Formula	Space group	System	Method	Result
Na₂SnO₃	C2/m	metal: Na, start: crystal	r²SCAN	reductive stability limit versus sodium metal 0.38 V; Q_red (first step, Na uptake) 252 mAh/g; oxidation potential vs. Na metal 2.97 V; gravimetric capacity from sodium released in the initial oxidation step 252 mAh/g; width of the electrochemical stability window vs. Na 2.59 V
RbNa₃O₂	P4/nmm	metal: Na	r²SCAN	reductive stability limit versus sodium metal 0.47 V; Q_red (first step, Na uptake) 80 mAh/g; oxidation potential vs. Na metal 1.39 V; gravimetric capacity from sodium released in the initial oxidation step 144 mAh/g
K₂Na₈O₅	I4/m	metal: Na	r²SCAN	reductive stability limit versus sodium metal 0.28 V; Q_red (first step, Na uptake) 157 mAh/g; oxidation potential vs. Na metal 1.42 V; gravimetric capacity from sodium released in the initial oxidation step 157 mAh/g